First-principles data

ScCaSe2(1 1 0) slab (P4/mmm), t_film = 14.0 Å by optPBE-vdW (remark: doubtful: it includes the strain energy of another functional's geometry) → surface energy 0.49 J/m2
SnSrF6(0 0 1) slab (Fm-3m), t_film = 8.7 Å by SevenNet-l3i5 (machine-learned potential) → surface energy 0.29 J/m2
Y2Pt6P (R-3m), (0001) surface, 22.7 Å film by PET-OMAD-S (machine-learned potential) → surface energy 1.07 J/m2
PtIr5(1 0 0) slab (Cmmm), t_film = 5.8 Å by r²SCAN → surface energy 2.93 J/m2
Al2CuPd2Y3Mg(0 1 0) slab (Amm2), t_film = 12.3 Å by GGA-PBEsol → surface energy 1.56 J/m2
Cd2BeSeTe2(1 0 0) slab (I-4m2), t_film = 4.2 Å by HSE → surface energy 0.23 J/m2
U2Fe2Sn (P4/mbm), (100) surface, 3.6 Å film by MACE-MPA-0 (machine-learned potential) → surface energy 1.52 J/m2
BiMnCsCl6(11-20) slab (P312), t_film = 6.8 Å by GGA-PBEsol → surface energy 0.10 J/m2
ScIrCoSn (F-43m), (110) surface, 6.7 Å film by r2SCAN+rVV10 (remark: doubtful: it includes the strain energy of another functional's geometry) → surface energy 1.89 J/m2
Mo3TaC2N2(11-20) slab (P-6m2), t_film = 4.3 Å by optB88-vdW (remark: doubtful: it includes the strain energy of another functional's geometry) → surface energy 3.20 J/m2
ordered RuGe0.2Si0.8(1 1 0) slab (P4/mmm), t_film = 8.3 Å by AM05 (remark: doubtful: it includes the strain energy of another functional's geometry) → surface energy 2.02 J/m2
KUF6 (R-3), (11-20) surface, 3.8 Å film by LDA+U (remark: doubtful: it includes the strain energy of another functional's geometry) → surface energy 0.12 J/m2
PdTiSi(0 1 0) slab (Pnma), t_film = 7.5 Å by r2SCAN+D3(BJ) → surface energy 2.80 J/m2
HgLiCsF6(11-20) slab (P312), t_film = 5.5 Å by PET-MAD-S 1.6 (machine-learned potential) (remark: doubtful: the cells may differ in a second way, such as a distortion that only some of them made, so their differences needn't come from the stated change) → surface energy 0.27 J/m2
PdRuYLa(1 1 0) slab (F-43m), t_film = 9.9 Å by GGA-PBEsol → surface energy 1.07 J/m2
L12 Pd3Sn (Pm-3m), (311) surface, 3.6 Å film by r²SCAN → surface energy 1.51 J/m2
Al2InB2As5(11-20) slab (R3m), t_film = 5.7 Å by r2SCAN+D3(BJ) → surface energy 0.60 J/m2
ordered Mg0.4Cd0.6Te(1 0 0) slab (Imm2), t_film = 4.6 Å by MACE-MPA-0 (machine-learned potential) → surface energy 0.19 J/m2
ordered In0.5Al0.5P0.5Sb0.5(0 1 0) slab (Cc), t_film = 17.0 Å by SCAN (remark: doubtful: it includes the strain energy of another functional's geometry) → surface energy 0.66 J/m2
Ti5Sb3(1 0 1) slab (I4/mcm), t_film = 9.6 Å by GGA-PBEsol → surface energy 1.10 J/m2
PtAg2 (P2/m), (100) surface, 6.9 Å film by HISS (remark: doubtful: it includes the strain energy of another functional's geometry) → surface energy 1.00 J/m2
W3Nb2Ta(1 1 0) slab (P4/mmm), t_film = 6.8 Å by HISS+SOC (remark: doubtful: it includes the strain energy of another functional's geometry) → surface energy 3.36 J/m2
Hf5Te4(1 1 0) slab (I4/m), t_film = 22.5 Å by HSE03 (remark: doubtful: it includes the strain energy of another functional's geometry) → surface energy 0.53 J/m2
Mo4W2Nb3(10-10) slab (P-3m1), t_film = 3.9 Å by r2SCAN+SOC (remark: doubtful: it includes the strain energy of another functional's geometry) → surface energy 3.14 J/m2